According to r2SCAN ΔSCF on r2SCAN+rVV10 geometries, a surface O atom (bonded to 3 Hf; 4.7 Å below the adsorbate-free surface's top heavy atom; one of 3 alike) beside intact adsorbed aniline on fluorinated monoclinic HfO2(-111) surface (18.3 F/nm²) (coverage 0.76 × 10¹⁴ cm⁻²) (remark: its lab check passed, but had no case like this; the surface is metastable, as it has a lower form; a bond of the surface opens) has a binding energy E_b of the oxygen 1s level with respect to the vacuum level of the surface without adsorbates (calibrated to one measured line) of 537.36 eV, an O 1s binding energy shift relative to the substrate peak of -0.48 eV, an O 1s BE shift from the substrate line (initial-state part only) of -0.37 eV and a final-state relaxation term in BE(O 1s) − BE(substrate O 1s) of -0.11 eV. At the optB88-vdW//rev-vdW-DF2 level, Al(CH3CH(CH2)CH3)2(acac) adsorbed on Al/Rh-terminated RhAl(110) (acac: acetylacetonate) (remark: the same calculation in rev-vdW-DF2 missed its lab check on binding energies) shows a Gibbs adsorption energy within the harmonic approximation at 200 °C and 10 Pa of -0.19 eV, a Gibbs adsorption energy within the harmonic approximation at 300 °C and 10 Pa of 0.17 eV and a Gibbs adsorption energy within the harmonic approximation at 400 °C and 10 Pa of 0.52 eV. According to DD-PBE0, amorphous indium gallium oxide (2:1 In:Ga) with one O replaced by F (at an O site originally bonded to Ga at 1.85 Å, In at 2.17 Å, In at 2.18 Å, Ga at 2.23 Å, Fermi level at the conduction band minimum, against ½F2 and ½O2) (remark: a learned potential made the glass; not checked against measurements; one site in one model) has an energy of formation for charge state +1 of -0.42 eV and an energy of formation for charge state -1 of 0.68 eV. According to PBEsol, wurtzite ZnO with 41.7% Be on the cation sublattice (fully relaxed, single Zn28Be20O48 SQS) (remark: not checked against measurements) has an electromechanical coupling factor kt² of 2.8 %. According to HSE06-D3(BJ)//r2SCAN+rVV10, the etch step *Sr + *OH + HF(g) → *Sr-F + H2O(g) (HF turning OH into H2O, with its F going to Sr; once the site has reacted with 1 HF) on SrTiO3(001) (tetragonal phase, SrO termination, no adsorbates) (cell area 1.21 nm²) (remark: not checked against measurements; a higher saddle may lie on the way; a lower path may exist; the saddle covers only a later part of the step) has an activation energy from the initial state of 0.25 eV, a saddle-point energy relative to the separated reactants of -1.03 eV and an overall activation barrier including product desorption (maximum energy increase from any state to a subsequent one) of 0.99 eV. At the rev-vdW-DF2//r2SCAN+rVV10 level, the reaction Mo(cht)(CO)3 → Mo(cht)(CO)3* (between the inhibitors; Mo(cht)(CO)3 = tricarbonyl(cycloheptatriene)molybdenum) at a full inhibitor layer of 3-hexyne (bound by hexyne → C6H9* + ½ H2; 3.4 per nm²), less one molecule per cell, on clean (110) facet of W (supercell area of 1.48 nm²) (remark: not checked against measurements) shows a ΔE_rxn (separated reactants → adsorbed products) of -2.94 eV. According to r2SCAN, a Zn atom (bonded to 4 O at 1.95 to 2.12 Å) in amorphous 5:1:6 indium-gallium-zinc oxide (quenched sample no. 2, free of defects) (remark: such values missed their lab check; a learned potential made the glass) has a ⁶⁷Zn NQCC (C_Q) of 23.1 MHz and an asymmetry η_Q of the quadrupole coupling tensor of 0.52. At the PBEsol ΔSCF on r2SCAN+rVV10 geometries level, a C atom (bonded to 3 H and Si; C-Si 1.85 Å) of intact adsorbed SiMe2(NMe2)2 on bare (10-10) face of AlN (coverage 1.08 × 10¹⁴ cm⁻²) (remark: not checked against measurements; at best metastable, as a reacted form is lower) shows a C 1s photoemission peak shift on the binding-energy scale, taking C coordinated to 3 H and one Si in vapor-phase SiMe2(NMe2)2 as zero of 0.33 eV. According to transition-state theory on optB88-vdW//r2SCAN+rVV10, the reaction Si-H* + MoCl5 → Si-Cl* + MoHCl4 at a full inhibitor layer of butylphosphonic acid (bound by BuPO3H2 + H* → PC4H10O3* + H2; 5.1 per nm²), less one molecule per cell, on H-terminated Si(100)-(2×1), one H per surface dimer atom (1.18 nm² periodic slab, gas held at 10 Pa) (remark: not checked against measurements; a structure isn't fully relaxed; from a constrained structure, not a true saddle; with estimated vibrations) has a base-10 logarithm of the per-site net rate in s⁻¹ at 250 °C, assuming no competing reactions of -15.1, a base-10 logarithm of the per-site net rate in s⁻¹ at 400 °C, assuming no competing reactions of -11.9 and a base-10 logarithm of the per-site net rate in s⁻¹ at 550 °C, assuming no competing reactions of -9.7. At the RPBE-D3//r2SCAN+rVV10 level, HNMe2 adsorbed on α-cristobalite SiO2(101) with 2.4 OSiMe3 and 2.4 OH per nm² (coverage 0.61 per nm², intact) (remark: not checked against measurements; distant slab atoms move, so it may depend on the cell's size; one of several forms of this termination) shows an E_slab+ads − E_slab − E_ads,free of -0.65 eV. According to rev-vdW-DF2, a single Cl adatom on graphene (remark: the same calculation in r2SCAN+rVV10 missed its lab check on barriers) has a lowest hopping diffusion barrier of 0.010 eV. At the PBEsol level, P substituting for Ni at the (110) twin boundary in MnP-type NiSi (one solute atom per 0.68 nm²) (remark: not checked against measurements; the fracture surfaces are metastable) shows a Rice-Wang change in work of separation per solute atom, solute at its most stable site on either fracture surface (negative if embrittling) of -2.68 eV. At the ωB97M-V//ωB97X-D3(BJ) level, BCl2(AsH3)⁺ formation from gas-phase BCl3(AsH3) (e⁻ + BCl3(AsH3) → BCl2(AsH3)⁺ + Cl + 2e⁻) (remark: not checked against measurements) shows a thermodynamic threshold (T = 0 K) of 10.58 eV. At the optB88-vdW//rev-vdW-DF2 level, the reaction TaH(CH3)3Cl* + H* → Ta(CH3)3Cl* + H2* on Al-terminated Al3Ta(110) (remark: the same calculation in rev-vdW-DF2 missed its lab check; the saddle is only one stage's, and another may be higher; DFT didn't follow the whole path) shows an E_act vs. separately adsorbed reactants of 0.87 eV. According to PBEsol, the CsCl-type NiAl(110) / about 10 Å of melt-quenched Ti2ON / CsCl-type NiAl(110) junction (the lowest in energy of 3 small samples, listed from the bottom up, close-packed rows parallel) (remark: the same calculation in r2SCAN missed its lab check; a learned potential made the glass) has a W_sep,rigid at the weakest cut of 3.07 J/m², a work of separation after relaxation at the weakest rigid cleavage plane of 2.45 J/m², a rigid work of separation (between the lower NiAl and the Ti2ON) of 3.05 J/m² and a rigid work of separation (between the Ti2ON and the upper NiAl) of 3.07 J/m². According to ωB97X-D3(BJ), the transition state for the gas-phase ligand-exchange reaction In(CH3)3 + BCl3 → In(CH3)2Cl + BCl2CH3 (S = 0 pathway) has an absolute frequency of the imaginary mode of 318 cm^-1 and a q_Hirshfeld (first reactant fragment) of 0.00 e. At the r2SCAN level, a Si dangling bond (backed by three Si, a model of the Pb1 centre) with Sb in place of the Si near the interface of SiO2/Si(001) (Si side of interface 2, d = 0.7 Å) (remark: one site in one model; shallow levels aren't counted) shows a q for all E_F within the Si band gap of 0.00 e. At the r2SCAN level, an O atom (bonded to 1 In, 1 Ga and 1 Zn; 1.55 Å from the defect) at interstitial H (charge +1; as a hydroxyl; nearest metals Ga at 2.3 Å, Zn at 2.5 Å, In at 2.7 Å, Ga at 2.7 Å and Zn at 2.8 Å) in amorphous 2:1:1 indium-gallium-zinc oxide (remark: not checked against measurements; a learned potential made the glass; without the cell's charged background, about 0.2 eV higher per unit of positive charge; with the core hole its sign may differ) shows an O 1s binding energy shift without final-state effects, relative to the O average in the defect-free film of 0.52 eV and an initial-state chemical shift of the O 1s XPS binding energy from the same atom's defect-free value of 0.49 eV. At the transition-state theory on ωB97M(2)//PBE0-D3(BJ) level, the gas-phase reaction GaCl2(OiPr) → GaHCl2 + Me2CO (remark: not checked against measurements) shows a log10[k∞(200 °C)/s⁻¹] of -1.0, a log10[k∞(300 °C)/s⁻¹] of 1.5 and a log10[k∞(400 °C)/s⁻¹] of 3.2. According to ωB97M-V//ωB97X-D3(BJ), the gas-phase dissociative ionization e⁻ + GeEtCl2 → GeEtCl⁺ + Cl + 2 e⁻ (remark: not checked against measurements) has a thermodynamic threshold (T = 0 K) of 11.11 eV. According to r2SCAN, a substitutional ruthenium impurity at the indium site in ordered In0.125Al0.875N (space group Cm) (ordered alloy) (remark: this charge state isn't settled) has a shortest Ru–N separation, defect charge -1 of 2.05 Å and a distance of the Ru atom from the lattice site, charge -1 of 0.25 Å. According to DD-RSH-CAM, a substitutional tungsten impurity at the aluminum site in Al7BN8 (space group Cm) (ordered alloy, Wyckoff position 4b, coordinated by 4 N at an average distance of 1.90 Å) (remark: spin-orbit coupling matters here, and is left out; less sure for a partly filled d or f shell) has an acceptor ionization energy (0/-1) of 4.36 eV and a (0/-1) defect level below the bottom of the conduction band of 1.55 eV. At the transition-state theory on rev-vdW-DF2//r2SCAN+rVV10 level, the reaction Ru(chd)(CO)3 → C9H7O3Ru* + H* (by C-H scission; Ru(chd)(CO)3 = tricarbonyl(1,3-cyclohexadiene)ruthenium) at a full inhibitor layer of butanethiol (bound by BuSH → C4H9S* + ½ H2; 5.7 per nm²), less one molecule per cell, on clean (0001) facet of Ru (1.57 nm² periodic slab, gas held at 10 Pa) (remark: not checked against measurements; a product has no bond to the surface, and might desorb; an unconfirmed saddle; with estimated vibrations) shows a log10(k_−1/s⁻¹) for the reverse step at 250 °C of 8.8. According to rev-vdW-DF2, CO-precovered Ir(211) (7.3 CO per nm²) with adsorbed IrF (A = 1.09 nm²) (remark: the layer rearranges into a higher form than its reference, and a lower one may exist; the layer has a lower arrangement that the search missed) has an adsorbate net charge from Bader charge analysis of -0.15 e, an adsorption-induced work function shift Δφ of 0.16 eV and a harmonic ν_max of the adsorbate of 598 cm^-1. According to scalar-relativistic Hartree-Fock, an isolated pair of neutral Br and Y atoms (lowest electronic state found, relative to the separate atoms) (remark: not checked against measurements) has a pair interaction energy at an interatomic distance of 2.2 Å of -2.244 eV. At the rev-vdW-DF2 level, the reaction Ti(N(CH3)2)Cl* → Ti(N(CH3)2)* + Cl* on Al-terminated γ-TiAl(110) (remark: this method puts whole depositions too far uphill) shows a ΔE_r (each adsorbed species calculated separately) of 0.97 eV. According to B2GP-PLYP-D3(BJ)//ωB97X-D3(BJ), gaseous CrOBr3⁺ (singlet, cation of: tribromooxochromium) (remark: a ground state's spin is unsure) has an electronic energy difference (triplet minus singlet) of 3.29 eV. At the ωB97M-V//ωB97X-D3(BJ) level, gaseous SiF(NCO) (name: fluoro(isocyanato)silicon) (remark: not checked against measurements) shows an IP_vert of 10.28 eV, an ionization energy (adiabatic) of 9.83 eV, a vertical electron affinity of 0.43 eV, an adiabatic electron affinity (EA_a) of 0.68 eV and a vertical detachment energy of the anion of 0.89 eV. According to LAK on r2SCAN geometries, an O atom (bonded to 2 In, 1 Ga and 1 Zn; 3.67 Å from the defect) at interstitial H (charge +1; as a hydroxyl; nearest metals Zn at 2.2 Å, In at 2.6 Å, In at 2.7 Å, In at 2.8 Å and In at 2.9 Å) in amorphous 10:1:1 indium-gallium-zinc oxide (remark: such values missed their lab check; a learned potential made the glass) has a ¹⁷O C_Q of -2.69 MHz. At the r2SCAN level, heavily doped SiGe (F-43m) with 3.12% substitution of Si by Pb ([Pb] = 7.3×10²⁰ cm⁻³) (chemically ordered alloy, periodic neutral impurities, r2SCAN lattice of the undoped host, spin-orbit coupling neglected) (remark: not checked against measurements) shows a dopant scattering strength for electrons 0.04 eV from the band edge at scattering vector 0.57 Å⁻¹, as rms matrix element times cell volume of 43 eV Å³. At the HSE06 (relaxed in HSE06) level, N occupying the oxygen site in amorphous 4:2:3 In-Ga-Zn oxide (O site originally coordinated by Zn (2.08 Å) and three In (2.11, 2.18 and 2.21 Å)) (remark: a learned potential made the glass; not checked against measurements, and a related check on crystals missed; one site in one model) shows a reaction energy ΔE for V_O (charge 0) + ½N2 → filled site (charge -1) with E_F at the conduction band minimum (negative if favourable) of 0.68 eV and a reaction energy ΔE for V_O (charge +2) + ½N2 → filled site (charge -1) with E_F at the conduction band minimum (negative if favourable) of 0.76 eV. According to RPBE//rev-vdW-DF2, surface-bound Ni(CH2CHCH2)2 on silicon-terminated NiSi2(111) (remark: the same calculation in rev-vdW-DF2 missed its lab check on binding energies) has a Gibbs adsorption energy within the harmonic approximation at 200 °C and 10 Pa of -0.11 eV, a Gibbs adsorption energy within the harmonic approximation at 300 °C and 10 Pa of 0.18 eV and a Gibbs adsorption energy within the harmonic approximation at 400 °C and 10 Pa of 0.46 eV.